crystal	case	functional	remark	lg(r_net / s⁻¹) per site, competing pathways excluded, T = 150 °C	lg(r_net / s⁻¹) per site, competing pathways excluded, T = 250 °C	lg(r_net / s⁻¹) per site, competing pathways excluded, T = 350 °C	lg(r_net / s⁻¹) per site, competing pathways excluded, T = 450 °C
a-SiO2 (4.1 OH/nm²)	reaction C2H5O* + H2O → EtOH + OH* at a full inhibitor layer of ethanol (bound by EtOH + OH* → C2H5O* + H2O; 3.4 per nm²), cell footprint 1.45 nm², gas pressure set to 10 Pa	transition-state theory on HSE06-D3(BJ)//r²SCAN+rVV10	r2SCAN+rVV10 missed its lab check on layers' densities and losses; a lower path may exist; one patch of a glass that a learned potential made; the slab has a lower form	-12.0	-9.6	-7.9	-6.6